Relaxed structures from a DFT study of these cases:
- C on Ga's site with added H near the interface of Al2O3 on cation-terminated In0.5Ga0.5As(001)
- C on Ga's site near the interface of Al2O3 on cation-terminated In0.5Ga0.5As(001)

They can include metastable forms and reference structures, such as a clean host or a free molecule. Learned potentials proposed many of the starting structures, and made any amorphous part.

A periodic cell (Al58As48CGa27H3In28O98, charge +2), relaxed in r2SCAN:
263
Lattice="11.849 0 0 0 11.7451 0 0.4268 0.5867 31.418" pbc="T T T"
In 6.531 5.643 0.018
In 0.469 0.123 0.06
Ga 9.098 3.153 0.105
O 7.892 10.614 0.142
Ga 2.664 3.33 0.245
In 11.441 6.609 0.277
In 6.139 0.071 0.464
Ga 2.909 9.176 0.853
Ga 8.986 9.289 0.857
As 4.389 4.756 1.518
As 7.649 1.829 1.657
As 10.258 4.726 1.667
As 7.537 7.481 1.746
As 1.686 1.679 1.826
As 1.553 7.477 1.833
As 10.556 10.799 1.894
As 4.421 10.639 2.003
In 0.049 3.226 3.111
In 5.925 3.279 3.075
Ga 9.016 0.387 3.216
Ga 3.111 6.095 3.185
Ga 8.883 6.087 3.241
In 5.997 8.971 3.273
In 0.087 9.123 3.311
Ga 3.008 0.355 3.391
As 1.691 4.644 4.624
As 7.63 10.558 4.613
As 4.462 1.807 4.717
As 10.304 1.858 4.713
As 7.523 4.638 4.697
As 4.334 7.607 4.735
As 10.296 7.585 4.673
As 1.688 10.554 4.795
In 6.024 0.245 6.124
In 11.87 0.311 6.137
Ga 3.031 3.223 6.138
In 0.097 6.13 6.095
Ga 8.955 9.099 6.105
Ga 8.925 3.247 6.185
In 5.976 6.147 6.156
Ga 3.025 9.087 6.228
As 7.601 1.714 7.635
As 1.64 1.761 7.603
As 4.374 4.681 7.624
As 10.328 4.716 7.627
As 1.638 7.601 7.643
As 7.578 7.665 7.593
As 10.306 10.545 7.614
As 4.4 10.57 7.656
In 5.987 3.2 9.044
Ga 8.977 6.239 9.036
Ga 8.96 0.25 9.091
Ga 2.969 0.284 9.06
In 11.898 3.206 9.087
Ga 3.013 6.134 9.068
In 5.983 9.082 9.106
In 11.876 9.067 9.091
As 7.607 4.749 10.434
As 4.346 1.752 10.496
As 10.316 1.718 10.587
As 1.638 4.698 10.558
As 4.373 7.577 10.552
As 10.311 7.638 10.649
As 7.603 10.529 10.595
As 1.596 10.551 10.577
In 5.922 0.265 11.921
Ga 8.958 3.324 11.887
Ga 3.03 3.236 11.954
In 6.027 6.127 11.975
Ga 2.965 9.028 11.956
In 11.885 0.269 12.117
In 11.915 6.118 12.082
Ga 8.869 9.043 12.12
As 7.351 2.038 13.211
As 4.428 4.665 13.44
As 4.404 10.437 13.363
As 1.742 1.745 13.462
As 10.323 4.604 13.546
As 7.62 7.475 13.564
As 1.618 7.649 13.559
As 10.204 10.574 13.716
H 8.292 1.202 14.028
Ga 3.114 6.153 14.848
Ga 3.072 11.89 14.771
In 11.804 2.94 14.948
In 6.094 9.129 14.858
In 5.931 3.248 15.043
Ga 9.046 6.066 15.092
In 11.707 8.856 15.133
C 9.363 11.485 15.225
As 7.771 10.816 16.137
As 10.2 1.112 16.199
As 1.946 4.352 16.19
As 1.525 10.621 16.207
As 4.608 1.313 16.306
As 4.512 7.598 16.407
As 7.702 4.463 16.55
As 10.39 7.326 16.769
Ga 2.863 9.057 17.505
Ga 8.84 9.059 17.503
Ga 3.198 2.706 17.638
Ga 8.92 2.523 17.83
In 6.486 6.434 17.764
In 1.649 5.76 18.227
O 1.557 7.845 18.206
In 6.104 0.43 18.336
O 7.348 8.225 18.334
H 10.061 3.218 18.617
In 1.262 11.714 18.56
O 1.723 2.034 18.652
O 7.869 1.432 18.941
O 4.373 3.364 18.928
O 2.902 10.248 18.99
O 8.769 10.182 19.101
O 3.378 6.015 19.523
O 4.339 0.771 19.622
O 5.792 10.341 19.631
Al 0.931 8.353 19.742
Al 7.259 9.334 19.731
O 0.826 4.642 19.796
Al 4.657 4.839 19.796
O 6.082 5.893 19.771
O 11.324 9.276 19.803
Al 1.21 2.935 20.102
Al 10.19 10.703 20.138
O 11.775 11.697 20.108
Al 4.107 10.844 20.167
Al 4.43 2.278 20.638
O 11.917 7.094 20.681
Al 8.062 1.497 20.765
O 11.519 2.53 20.822
O 2.338 8.373 20.848
O 6.327 2.24 20.89
Al 3.167 6.865 21.048
O 9.636 0.543 21.092
O 2.664 2.95 21.113
O 7.226 8.261 21.172
Al 0.509 5.538 21.281
O 4.804 4.058 21.379
Al 6.266 6.744 21.357
O 8.621 3.137 21.464
Al 10.921 8.447 21.468
O 9.553 9.683 21.496
Al 11.471 0.889 21.708
O 3.261 10.648 21.787
Al 10.342 3.317 21.94
Al 6.792 3.708 21.922
O 7.392 11.94 21.911
O 2.191 5.689 21.983
O 4.626 6.963 21.966
O 4.365 1.202 22.2
O 10.968 4.963 22.205
O 6.982 5.465 22.349
O 1.314 0.956 22.413
Al 2.19 9.296 22.403
Al 3.109 4.104 22.465
O 9.853 7.451 22.491
Al 8.446 8.626 22.54
O 0.369 9.154 22.495
Al 6.043 1.088 22.647
Al 9.024 11.488 22.814
Al 2.924 12.108 22.868
O 10.893 11.487 23.074
O 11.061 2.334 23.232
O 6.581 2.708 23.359
Al 10.282 6.073 23.497
O 1.628 3.792 23.601
O 2.893 8.114 23.568
O 4.2 4.772 23.71
O 8.542 10.005 23.724
Al 1.111 2.091 23.822
O 7.593 7.721 23.841
Al 11.872 10.294 23.849
O 8.875 1.199 23.928
Al 3.821 6.576 23.856
O 1.869 10.383 24.034
Al 7.274 6.019 24.06
O 8.965 5.203 24.232
O 6.22 0.471 24.389
O 2.845 1.334 24.378
O 11.775 6.397 24.413
Al 7.38 1.79 24.622
Al 1.198 5.144 24.741
O 5.317 6.837 24.732
Al 10.349 1.689 24.897
Al 2.442 8.997 25.056
Al 8.184 8.958 25.135
O 12.129 1.463 25.235
O 6.828 4.794 25.249
O 2.649 5.984 25.24
O 11.054 9.582 25.227
Al 5.077 4.634 25.257
O 6.377 9.562 25.411
O 9.494 7.582 25.544
Al 8.574 4.16 25.71
Al 11.429 7.804 25.703
O 10.279 3.381 25.759
Al 3.725 1.474 25.917
Al 5.427 8.175 25.913
Al 6.106 11.239 25.874
O 4.67 3.025 25.978
O 7.871 2.541 26.079
O 1.278 8.342 26.173
O 3.755 8.772 26.18
O 9.769 0.514 26.262
O 1.068 4.325 26.309
O 4.595 11.807 26.549
O 8.619 9.715 26.716
Al 10.307 10.527 26.711
Al 0.762 1.067 26.857
O 4.556 5.367 26.895
Al 2.65 5.122 27.037
O 11.172 6.592 27.041
O 2.417 1.507 27.141
Al 11.443 3.687 27.091
Al 9.404 6.67 27.058
O 6.617 7.475 27.075
O 12.114 11.191 27.06
O 6.969 12.075 27.212
O 8.765 5.053 27.254
Al 8.488 1.286 27.376
Al 2.625 8.124 27.576
Al 4.887 3.673 27.752
O 11.564 2.09 27.867
O 1.942 6.483 27.969
Al 5.633 6.342 28.121
Al 7.656 8.845 28.055
O 3.134 3.829 28.218
O 10.845 9.462 28.212
Al 12.134 6.23 28.448
O 4.199 7.583 28.367
O 6.077 9.716 28.438
Al 5.438 12.115 28.373
O 4.936 2.101 28.48
O 8.846 2.675 28.544
O 6.302 4.623 28.463
O 8.89 7.474 28.474
Al 12.229 10.434 28.623
Al 8.048 4.23 28.723
O 11.775 4.517 28.683
O 1.981 9.543 28.667
Al 3.103 1.968 28.78
O 9.256 12.053 28.814
Al 10.562 1.441 29.229
O 3.732 11.915 29.159
Al 5.205 8.574 29.426
Al 10.015 8.487 29.472
O 8.457 9.51 29.537
O 6.194 7.12 29.74
O 11.456 7.201 29.681
O 11.761 11.795 29.714
Al 3.035 10.482 29.76
Al 8.099 11.17 29.8
O 6.54 12.033 29.839
O 1.731 2.153 29.924
Al 0.646 3.558 30.029
O 8.338 4.763 30.436
O 10.9 2.701 30.573
O 4.182 9.38 30.58
H 4.131 3.269 30.693
O 1.494 4.677 31.074
O 10.473 8.82 31.194
O 2.132 10.778 31.239

A periodic cell (Al58As48CGa27H3In28O98), relaxed in r2SCAN:
263
Lattice="11.849 0 0 0 11.7451 0 0.4268 0.5867 31.418" pbc="T T T"
In 6.545 5.638 0.023
In 0.48 0.119 0.062
Ga 9.116 3.141 0.101
O 7.907 10.61 0.127
Ga 2.681 3.32 0.243
In 11.45 6.623 0.277
In 6.164 0.077 0.457
Ga 2.936 9.185 0.867
Ga 9.003 9.294 0.854
As 4.41 4.754 1.529
As 7.681 1.824 1.673
As 10.286 4.723 1.666
As 1.708 1.678 1.831
As 1.575 7.483 1.842
As 7.564 7.484 1.752
As 10.578 10.796 1.898
As 4.458 10.645 2.012
In 0.089 3.239 3.13
In 5.963 3.291 3.092
Ga 9.066 0.391 3.248
Ga 3.143 6.104 3.206
Ga 8.921 6.096 3.251
In 6.038 8.983 3.297
In 0.119 9.137 3.333
Ga 3.048 0.37 3.401
As 7.681 10.56 4.64
As 4.504 1.818 4.731
As 10.361 1.869 4.744
As 1.731 4.653 4.651
As 7.566 4.653 4.708
As 10.336 7.592 4.69
As 4.379 7.613 4.754
As 1.729 10.572 4.806
In 6.091 0.275 6.146
In 0.14 6.15 6.132
In 0.104 0.343 6.194
Ga 3.09 3.241 6.176
Ga 8.975 3.271 6.213
In 6.028 6.158 6.195
Ga 3.07 9.11 6.247
Ga 9.004 9.098 6.151
As 7.635 7.651 7.647
As 10.357 10.575 7.625
As 1.743 1.785 7.669
As 7.638 1.766 7.659
As 4.432 4.695 7.667
As 10.373 4.737 7.663
As 1.695 7.621 7.661
As 4.476 10.585 7.651
Ga 3.136 0.319 9.125
Ga 9.022 0.308 9.104
In 6.043 3.238 9.136
In 0.125 3.253 9.127
Ga 3.073 6.163 9.116
Ga 9.023 6.222 9.14
In 6.021 9.088 9.134
In 11.929 9.097 9.108
As 1.741 10.551 10.521
As 10.39 1.754 10.581
As 1.707 4.743 10.601
As 7.647 4.735 10.589
As 4.447 7.587 10.604
As 7.64 10.576 10.552
As 4.499 1.765 10.652
As 10.358 7.69 10.67
In 0.178 0.251 12.007
Ga 3.083 3.268 12.033
Ga 9.011 3.256 12.027
Ga 3.039 9.058 12.001
In 6.141 0.273 12.114
In 6.083 6.188 12.126
In 11.967 6.189 12.117
Ga 8.923 9.169 12.111
As 4.43 10.505 13.397
As 1.649 1.872 13.468
As 4.494 4.648 13.541
As 7.865 1.7 13.608
As 10.388 4.673 13.558
As 1.647 7.721 13.593
As 7.646 7.669 13.641
As 10.268 10.76 13.573
H 10.307 1.484 13.684
C 9.631 0.859 14.272
Ga 3.102 0.343 14.687
Ga 3.064 6.145 14.941
In 6.023 9.238 15.05
In 6.059 3.149 15.107
Ga 9.054 6.12 15.055
In 11.748 9.11 15.133
In 11.914 3.226 15.166
As 10.204 1.378 16.173
As 1.682 10.727 16.171
As 7.554 10.954 16.232
As 4.487 1.463 16.336
As 4.502 7.564 16.396
As 1.763 4.741 16.489
As 7.715 4.571 16.561
As 10.336 7.509 16.703
Ga 2.909 9.056 17.426
Ga 8.657 9.21 17.455
Ga 3.057 2.925 17.597
Ga 8.849 2.642 17.832
In 6.42 6.446 17.806
In 0.451 0.449 17.948
O 1.506 8.028 18.142
In 6.098 12.006 18.24
In 0.458 6.219 18.286
O 7.368 8.167 18.393
O 1.569 2.143 18.524
H 10.033 3.232 18.66
O 7.835 1.476 18.901
O 4.321 3.335 18.921
O 2.793 10.042 19.09
O 8.71 10.184 19.134
O 3.379 6.035 19.497
O 4.359 0.682 19.576
Al 1.354 8.991 19.595
O 0.717 4.643 19.738
O 5.697 10.188 19.72
Al 4.576 4.838 19.77
O 6.077 5.818 19.793
Al 7.214 9.281 19.774
O 11.518 9.38 19.863
O 11.603 11.82 19.85
Al 1.147 2.97 20.034
Al 10.172 10.656 20.104
Al 4.041 10.782 20.151
Al 4.395 2.238 20.538
O 11.797 6.985 20.459
Al 8.027 1.483 20.715
O 11.483 2.518 20.82
O 6.292 2.214 20.879
O 2.281 8.324 20.947
O 2.602 2.93 21.048
Al 3.114 6.817 20.987
O 9.591 0.501 21.108
Al 0.471 5.529 21.229
O 7.218 8.192 21.204
Al 11.017 8.362 21.341
O 4.758 4.022 21.356
Al 6.211 6.707 21.358
O 9.594 9.553 21.408
O 8.591 3.114 21.454
Al 11.433 0.853 21.598
O 3.198 10.622 21.8
Al 10.312 3.297 21.936
Al 6.726 3.694 21.887
O 7.363 11.932 21.899
O 2.136 5.66 21.972
O 4.565 6.928 21.982
O 4.321 1.206 22.147
O 10.976 4.922 22.219
O 1.259 0.922 22.361
Al 3.085 4.072 22.41
O 6.945 5.436 22.356
O 9.916 7.402 22.474
Al 8.509 8.555 22.497
O 0.355 9.049 22.53
Al 2.171 9.248 22.473
Al 6.004 1.094 22.587
Al 8.996 11.491 22.791
Al 2.889 12.118 22.798
O 10.885 11.441 23.005
O 11.022 2.33 23.248
O 6.548 2.699 23.339
Al 10.302 6.034 23.486
O 1.622 3.743 23.59
O 2.899 8.097 23.634
O 4.173 4.745 23.682
O 8.565 9.967 23.668
Al 1.047 2.058 23.771
Al 3.824 6.554 23.793
O 7.624 7.685 23.838
Al 11.823 10.23 23.816
O 8.854 1.164 23.939
Al 7.294 5.984 24.041
O 1.805 10.329 24.073
O 8.973 5.172 24.234
O 2.813 1.288 24.339
O 6.184 0.462 24.36
O 11.776 6.356 24.438
Al 7.348 1.778 24.587
Al 1.205 5.098 24.719
O 5.297 6.799 24.729
Al 10.327 1.675 24.892
Al 8.193 8.938 25.097
Al 2.418 8.978 25.099
O 12.107 1.435 25.218
Al 5.053 4.652 25.231
O 6.817 4.779 25.245
O 2.652 5.931 25.247
O 11.036 9.554 25.235
O 6.368 9.541 25.388
O 9.493 7.56 25.555
Al 8.554 4.136 25.707
Al 11.421 7.765 25.704
O 10.254 3.351 25.782
Al 6.091 11.225 25.838
Al 3.709 1.458 25.866
Al 5.413 8.151 25.887
O 4.643 3.023 25.955
O 7.846 2.513 26.059
O 1.261 8.309 26.217
O 3.746 8.746 26.219
O 9.764 0.491 26.264
O 1.054 4.293 26.302
O 4.586 11.8 26.526
O 8.606 9.694 26.696
Al 10.301 10.501 26.698
Al 0.756 1.041 26.829
O 4.551 5.354 26.903
Al 2.638 5.097 27.014
O 2.411 1.483 27.111
Al 11.438 3.66 27.087
Al 9.393 6.644 27.057
O 11.158 6.559 27.053
O 6.583 7.468 27.082
O 12.112 11.169 27.063
O 6.961 12.042 27.197
O 8.74 5.034 27.254
Al 8.476 1.267 27.359
Al 2.617 8.088 27.601
Al 4.878 3.655 27.728
O 11.569 2.062 27.864
O 1.936 6.443 27.982
Al 7.641 8.832 28.035
Al 5.614 6.325 28.129
O 3.123 3.8 28.202
O 10.833 9.446 28.212
Al 5.434 12.093 28.35
O 4.179 7.553 28.417
O 6.066 9.708 28.443
O 4.934 2.082 28.461
O 8.818 2.654 28.534
O 6.286 4.605 28.475
Al 12.126 6.201 28.451
O 8.877 7.458 28.468
Al 12.223 10.411 28.622
Al 3.1 1.943 28.745
Al 8.031 4.21 28.722
O 11.769 4.488 28.685
O 1.97 9.517 28.695
O 9.254 12.038 28.809
O 3.727 11.891 29.136
Al 10.572 1.407 29.223
Al 5.206 8.56 29.435
Al 10.003 8.471 29.463
O 8.444 9.493 29.525
O 6.202 7.11 29.748
O 11.445 7.177 29.685
O 11.763 11.769 29.723
Al 3.037 10.468 29.765
Al 8.093 11.155 29.787
O 6.537 12.024 29.832
O 1.743 2.126 29.915
Al 0.659 3.532 30.018
O 8.344 4.745 30.436
O 10.909 2.675 30.567
O 4.193 9.378 30.591
H 4.155 3.275 30.69
O 1.507 4.65 31.066
O 10.48 8.826 31.179
O 2.157 10.785 31.254

A periodic cell (Al58As48CGa27H3In28O98), relaxed in r2SCAN:
263
Lattice="11.849 0 0 0 11.7451 0 0.4268 0.5867 31.418" pbc="T T T"
In 6.55 5.651 0.026
In 0.469 0.136 0.063
Ga 9.114 3.163 0.103
O 7.902 10.629 0.129
Ga 2.675 3.336 0.24
In 11.455 6.628 0.276
In 6.155 0.094 0.454
Ga 8.999 9.307 0.849
Ga 2.923 9.204 0.863
As 4.402 4.769 1.507
As 7.663 1.849 1.652
As 10.275 4.741 1.659
As 7.555 7.501 1.741
As 1.697 1.695 1.822
As 1.57 7.497 1.826
As 10.568 10.815 1.888
As 4.443 10.666 1.999
In 0.069 3.248 3.117
In 5.944 3.306 3.076
Ga 9.038 0.413 3.215
Ga 3.132 6.116 3.18
Ga 8.906 6.11 3.241
In 6.023 9.002 3.276
In 0.108 9.146 3.311
Ga 3.03 0.383 3.391
As 1.713 4.67 4.613
As 7.661 10.589 4.603
As 4.487 1.833 4.71
As 10.32 1.884 4.708
As 7.543 4.667 4.688
As 4.359 7.628 4.719
As 10.322 7.607 4.663
As 1.711 10.579 4.784
In 6.071 0.289 6.126
In 11.895 0.337 6.138
Ga 3.058 3.255 6.135
In 0.124 6.156 6.101
Ga 8.987 9.127 6.102
Ga 8.945 3.279 6.192
In 6.001 6.179 6.163
Ga 3.054 9.113 6.221
As 1.668 1.795 7.577
As 7.628 1.762 7.645
As 4.398 4.711 7.615
As 10.346 4.752 7.619
As 1.674 7.624 7.63
As 7.609 7.701 7.578
As 4.455 10.592 7.617
As 10.336 10.566 7.604
Ga 3.032 0.316 9.015
Ga 8.997 6.28 9.049
Ga 9.003 0.284 9.097
In 11.918 3.232 9.079
In 6.013 3.257 9.076
Ga 3.047 6.164 9.081
In 6.029 9.123 9.111
In 11.907 9.082 9.089
As 4.356 1.79 10.468
As 1.647 4.735 10.538
As 7.621 4.818 10.454
As 4.436 7.604 10.543
As 1.699 10.553 10.485
As 10.356 1.75 10.563
As 7.619 10.591 10.582
As 10.341 7.669 10.655
In 6.002 0.412 11.936
Ga 3.04 3.27 11.942
Ga 8.896 3.293 11.893
Ga 3.03 9.057 11.945
In 11.995 0.254 12.001
In 11.926 6.124 12.111
In 6.074 6.202 12.054
Ga 8.929 9.146 12.119
As 7.611 1.857 13.288
As 4.441 10.529 13.308
As 1.749 1.766 13.411
As 4.435 4.69 13.431
As 10.328 4.57 13.517
As 1.707 7.627 13.527
As 7.683 7.603 13.633
As 10.417 10.618 13.609
Ga 3.14 11.991 14.753
In 11.676 2.753 14.928
In 6.051 3.214 14.854
Ga 3.094 6.102 14.892
In 6.027 9.219 14.889
In 11.832 8.932 15.023
Ga 9.02 5.97 15.081
H 8.145 1.156 15.218
As 10.43 0.296 15.737
C 8.582 0.71 16.121
As 1.763 4.391 16.196
As 1.674 10.619 16.205
As 4.602 1.469 16.276
As 4.531 7.572 16.419
As 7.537 10.804 16.477
As 7.707 4.418 16.551
As 10.422 7.369 16.66
Ga 2.876 8.984 17.53
Ga 8.752 2.071 17.6
Ga 3.136 2.836 17.592
Ga 8.878 9.095 17.576
In 6.499 6.395 17.758
In 0.654 5.923 17.907
H 10.143 2.566 18.089
O 1.518 7.841 18.208
In 5.985 12.041 18.317
O 7.413 8.163 18.367
In 1.28 11.719 18.543
O 1.7 2.049 18.609
O 4.36 3.315 18.936
O 7.761 1.331 18.986
O 2.805 10.155 19.071
O 8.771 10.139 19.207
O 3.428 6.027 19.5
O 4.293 0.681 19.651
O 0.731 4.688 19.684
O 5.701 10.187 19.737
Al 4.631 4.832 19.757
O 6.122 5.83 19.781
Al 1 8.405 19.758
Al 7.225 9.281 19.753
O 11.352 9.292 19.84
Al 1.177 2.992 20.018
O 11.779 11.713 20.102
Al 10.206 10.7 20.177
Al 4.054 10.753 20.212
Al 4.39 2.257 20.591
O 11.922 7.114 20.655
Al 8.037 1.47 20.757
O 11.513 2.541 20.796
O 6.292 2.201 20.918
O 2.357 8.349 20.91
Al 3.19 6.827 20.986
O 9.638 0.54 21.112
O 2.614 2.975 21.068
Al 0.524 5.545 21.209
O 7.247 8.215 21.202
Al 6.253 6.712 21.347
O 8.604 3.126 21.439
O 4.791 4.043 21.363
Al 10.94 8.443 21.474
O 9.59 9.692 21.563
Al 11.476 0.902 21.693
O 3.244 10.632 21.85
Al 10.331 3.317 21.904
Al 6.745 3.701 21.895
O 7.388 11.929 21.931
O 2.181 5.677 21.954
O 4.618 6.957 21.993
O 4.329 1.23 22.201
O 10.987 4.961 22.165
O 1.307 0.958 22.42
Al 3.11 4.104 22.425
O 6.98 5.448 22.354
Al 2.192 9.269 22.448
O 9.864 7.437 22.497
O 0.373 9.137 22.529
Al 6.023 1.109 22.61
Al 8.456 8.61 22.555
Al 9.024 11.472 22.812
Al 2.916 12.117 22.872
O 10.9 11.504 23.102
O 11.052 2.349 23.217
O 6.575 2.719 23.354
Al 10.317 6.044 23.464
O 1.637 3.789 23.6
O 2.894 8.112 23.622
O 4.193 4.774 23.691
O 8.529 9.996 23.746
Al 1.106 2.099 23.812
Al 3.831 6.578 23.809
O 8.868 1.19 23.93
O 7.595 7.704 23.865
Al 11.867 10.291 23.863
Al 7.329 5.99 24.038
O 1.848 10.371 24.087
O 8.998 5.184 24.222
O 6.196 0.481 24.378
O 2.837 1.331 24.387
O 11.779 6.385 24.42
Al 7.369 1.79 24.601
Al 1.212 5.134 24.733
O 5.284 6.813 24.766
Al 10.348 1.677 24.873
Al 8.174 8.947 25.148
Al 2.432 8.994 25.096
O 12.126 1.476 25.23
Al 5.074 4.7 25.248
O 11.047 9.571 25.24
O 6.842 4.809 25.25
O 2.659 5.963 25.253
O 6.36 9.556 25.42
O 9.486 7.581 25.568
Al 8.576 4.149 25.707
Al 11.422 7.79 25.708
O 10.271 3.366 25.764
Al 3.732 1.498 25.908
Al 5.412 8.166 25.92
Al 6.098 11.245 25.855
O 4.663 3.063 25.969
O 7.86 2.534 26.069
O 1.267 8.327 26.206
O 3.747 8.774 26.222
O 9.774 0.506 26.257
O 1.062 4.321 26.308
O 4.597 11.825 26.548
O 8.61 9.712 26.727
Al 10.303 10.521 26.708
Al 0.767 1.067 26.844
O 4.56 5.384 26.92
Al 2.649 5.123 27.027
O 11.167 6.578 27.048
O 2.42 1.513 27.135
Al 11.441 3.679 27.084
Al 9.401 6.662 27.069
O 6.603 7.483 27.094
O 12.121 11.192 27.059
O 6.971 12.066 27.203
O 8.764 5.044 27.255
Al 8.489 1.282 27.359
Al 2.621 8.116 27.603
Al 4.889 3.684 27.74
O 11.568 2.084 27.864
O 1.942 6.471 27.984
Al 5.628 6.346 28.142
Al 7.65 8.842 28.063
O 3.133 3.83 28.214
O 10.845 9.464 28.214
O 4.19 7.581 28.41
Al 5.441 12.122 28.359
O 4.94 2.109 28.465
O 8.842 2.668 28.539
O 6.304 4.626 28.476
Al 12.132 6.22 28.451
O 8.888 7.469 28.484
O 6.081 9.722 28.459
Al 12.229 10.438 28.623
Al 8.048 4.224 28.723
O 11.769 4.509 28.682
O 1.978 9.546 28.687
Al 3.107 1.975 28.77
O 9.26 12.049 28.803
Al 10.563 1.438 29.223
O 3.737 11.922 29.153
Al 5.208 8.581 29.444
Al 10.018 8.488 29.471
O 8.46 9.509 29.541
O 11.455 7.198 29.681
O 11.762 11.796 29.716
O 6.204 7.13 29.753
Al 3.04 10.494 29.766
Al 8.097 11.172 29.789
O 6.546 12.048 29.828
O 1.737 2.151 29.917
Al 0.653 3.555 30.022
O 8.351 4.766 30.43
O 10.907 2.698 30.568
O 4.189 9.399 30.59
H 4.137 3.274 30.683
O 1.504 4.678 31.06
O 10.49 8.839 31.185
O 2.145 10.801 31.245
